First-principles data

We ran PBEsol on CoNiGeSi [P2₁/m] (on the lattice of PtNiGeSi) and found that its electronic DOS in a window of about ±0.2 eV centered on the Fermi energy is 0.431 states/eV per atom.
We ran r2SCAN on CdSnHg₂Se₄ [Pmmm] (on the lattice of CdSnHg2S4) and found that its electronic DOS in a window of about ±0.2 eV centered on the Fermi energy is 0.167 states/eV per atom.